| Formula | System | Functional | Remark | Effective coordination number of Ge | Mean bond length of Ge [Å] | Effective coordination number of Zr | Mean bond length of Zr [Å] | Effective coordination number of Ti | Mean bond length of Ti [Å] |
|---|---|---|---|---|---|---|---|---|---|
| polar o-ZrO2 co-doped on the cation sublattice with Ge (6.25%) and Ti (6.25%) | fully relaxed Zr28Ge2Ti2O64 supercell, one special quasi-random structure | r²SCAN+rVV10 | the polar phase is strongly distorted | 5.0 | 1.876 | 6.3 | 2.127 | 5.2 | 1.951 |